At the rev-vdW-DF2 level, a neutral Ru-site vacancy in RuCuAl4 in R-3m (cell size N_atoms = 24) shows an average DOS within approximately ±0.4 eV of the Fermi level of 0.381 states/eV per atom. At the DFT-PBE level, Sn6Ge3PbSi2 in C2 shows an average DOS within approximately ±0.4 eV of the Fermi level of 0.098 states/eV per atom. According to DFT-PBEsol, Lu2Zn17 in R-3m has an average DOS within approximately ±0.4 eV of the Fermi level of 0.234 states/eV per atom. According to DFT-PBEsol, a C dopant on a N site in RbWN2F in P4/mmm (25% C-doped) has an average DOS within approximately ±0.4 eV of the Fermi level of 0.310 states/eV per atom. At the DFT (LDA) level, an O dopant on a N site (next to 6 Ti) in Zr2Ti3N5 in R-3m (20% O-doped) shows an average DOS within approximately ±0.4 eV of the Fermi level of 0.454 states/eV per atom. At the DFT-PBE level, an Al dopant on a W site in TaWS3Te in P3m1 (site fraction 1/4) (remark: doubtful) shows an average DOS within approximately ±0.4 eV of the Fermi level of 0.477 states/eV per atom. At the MS2 level, Ta2TiCN2 in Pm shows an average DOS within approximately ±0.4 eV of the Fermi level of 0.394 states/eV per atom. At the DFT-r2SCAN level, a Zr dopant on a Li site in LiGa3 in Pm-3m (site fraction 1/8) shows an average DOS within approximately ±0.4 eV of the Fermi level of 0.331 states/eV per atom. At the LAK level, a Sn dopant on a Mo site in TiMoN2 in P-6m2 (25% Sn-doped) shows an average DOS within approximately ±0.4 eV of the Fermi level of 0.424 states/eV per atom. At the DFT-PBEsol level, niccolite (NiAs) shows an average DOS within approximately ±0.4 eV of the Fermi level of 0.569 states/eV per atom. At the r2SCAN+rVV10 level, an In dopant on a Pd site in kotulskite (PdTe) in P63/mmc (site fraction 1/16) shows an average DOS within approximately ±0.4 eV of the Fermi level of 0.511 states/eV per atom. According to DFT-PBE, a C dopant on a N site (next to 6 Hf) in Hf2Ti3N5 in R-3m (20% C-doped) has an average DOS within approximately ±0.4 eV of the Fermi level of 0.372 states/eV per atom. At the DFT (LDA) level, Fe2Ni2Tl2Te3S in C2 (remark: not the ground state) shows an average DOS within approximately ±0.4 eV of the Fermi level of 0.882 states/eV per atom, a spin polarization near EF of -6.77 % and a largest local spin magnetic moment μ_spin of 1.972 μ_B. At the DFT-PBEsol level, a neutral C-site vacancy in Hf4CN3 in Cmmm (cell size N_atoms = 32) shows an average DOS within approximately ±0.4 eV of the Fermi level of 0.281 states/eV per atom. According to DFT-PBEsol, HfZrN2 in P-6m2 has an average DOS within approximately ±0.4 eV of the Fermi level of 0.248 states/eV per atom. At the DFT-PBEsol level, a neutral Au-site vacancy in cubic Laves phase NaAu2 (cell size N_atoms = 24) shows an average DOS within approximately ±0.4 eV of the Fermi level of 0.263 states/eV per atom. According to rev-vdW-DF2, a neutral interstitial Li atom in NbW3S8 in Pmm2 (cell size N_atoms = 24) has an average DOS within approximately ±0.4 eV of the Fermi level of 0.133 states/eV per atom. At the DFT-PBEsol level, As substituting for Se (next to 3 Hf) in HfTiSe2Te2 in P3m1 (25% As) shows an average DOS within approximately ±0.4 eV of the Fermi level of 0.413 states/eV per atom. At the DFT-PBE level, C14 Laves phase NbFe2 in P63/mmc (remark: doubtful) shows an average DOS within approximately ±0.4 eV of the Fermi level of 1.253 states/eV per atom, a spin polarization near EF of 2.15 % and a largest local spin magnetic moment μ_spin of 1.038 μ_B. At the revPBE level, NbCo3 in P4/mmm (under -2% of biaxial strain in the (001) plane) shows an average DOS within approximately ±0.4 eV of the Fermi level of 1.073 states/eV per atom. At the DFT-PBE level, Ge substituting for Ga in GaBSb2 in R3m (25% Ge) shows an average DOS within approximately ±0.4 eV of the Fermi level of 0.204 states/eV per atom. At the DFT-PBEsol level, a neutral Ti interstitial in Ti3PtSi4 in Pm (32-atom cell) shows an average DOS within approximately ±0.4 eV of the Fermi level of 0.543 states/eV per atom. According to DFT-PBE, Pt4GeSi3 in Pmc21 has an average DOS within approximately ±0.4 eV of the Fermi level of 0.251 states/eV per atom. According to DFT-PBE, RuNiAl6 in P-6m2 has an average DOS within approximately ±0.4 eV of the Fermi level of 0.300 states/eV per atom.